Simulation summary

C30H34N8O8 [P-1] by r2SCAN+rVV10 => volume 9.0 Å³ per atom
RuCaB<sub>4</sub> [Cmmm, #65] by DFT (r2SCAN) => states at the Fermi level per eV per atom of its element (Ca 3d) 0.12, states at the Fermi level per eV per atom of its element (Ru 4d) 1.06, states at the Fermi level per eV per atom of its element (B 2p) 0.14
InPt<sub>2</sub>Ba<sub>2</sub> [Immm, #71] by DFT (r2SCAN) => states at the Fermi level 0.58 per eV per atom
Al<sub>16</sub>Ir<sub>3</sub>Sc<sub>4</sub> [P4/mmm, #123] by DFT (r2SCAN) => states at the Fermi level per eV per atom of its element (Sc 3d) 0.38, states at the Fermi level per eV per atom of its element (Ir 5d) 0.19, states at the Fermi level per eV per atom of its element (Al 3p) 0.14
Pt<sub>2</sub>Ru<sub>3</sub>Ta<sub>3</sub> [Pmmm, #47] by DFT (r2SCAN) => elastic constant (C11) 455 GPa, elastic constant (C12) 216 GPa, elastic constant (C13) 195 GPa, elastic constant (C22) 395 GPa, elastic constant (C23) 222 GPa, elastic constant (C33) 388 GPa
Al<sub>4</sub>Cu<sub>4</sub>Sr<sub>3</sub> [I-43m, #217] by DFT (r2SCAN) => volume 21.6 Å³ per atom
BiSnCoLa<sub>4</sub> [Cmcm, #63] by DFT (r2SCAN) => wavelength (dip in reflectance) 420 nm, reflectance (dip in reflectance) 41 %
Rb2Bi(IO3)5 [Aem2] by DFT (r2SCAN) => distance to the next valence band 0.04 eV
NiTi<sub>3</sub>Zr<sub>3</sub>Sb<sub>2</sub> [P-62m, #189] by DFT (r2SCAN) => field gradient Vzz (Sb) -1.11 ×10²¹ V/m², field gradient's asymmetry (Sb) 0.29, quadrupole coupling size (Sb) 14.6 MHz, highest NQR line (Sb) 4.30 MHz
Sn<sub>3</sub>Rh<sub>2</sub>Ti<sub>3</sub> [P-62m, #189] by DFT (r2SCAN) => field gradient Vzz (Sn) -13.6 ×10²¹ V/m², field gradient's asymmetry (Sn) 0.30
Hf3Bi [Cmcm] by DFT (r2SCAN) => permittivity at 633 nm (ε1) 4.2, permittivity at 633 nm (ε2) 23
CuRh<sub>2</sub>Ti [P4/mmm, #123] by DFT (r2SCAN) => resistivity times mean free path along worst axis 16.0 ×10⁻¹⁶ Ω m²
AlMn<sub>4</sub>Ti<sub>5</sub> [P4/mmm, #123] by DFT (r2SCAN) => volume 14.1 Å³ per atom
CuNi<sub>3</sub>La<sub>2</sub>Sb<sub>4</sub> [P-4m2, #115] by DFT (r2SCAN) => density 8.12 g/cm³
SrCeAgSe2S [Cmcm] by r2SCAN+rVV10 => electron mass (along b) 1.2 m_e, electron mass (along a) 2.0 m_e, electron mass (along c) 2.9 m_e
Sc<sub>3</sub>NTe<sub>3</sub> [P2<sub>1</sub>/c, #14] by DFT (r2SCAN) => nearest neighbours (Sc–N) 2.07 Å, nearest neighbours (Sc–Te) 2.89 Å